Simulation summary

KBaCo₂O₄ (space group I4̄)
functional: r²SCAN+U
density: 4.96 g/cc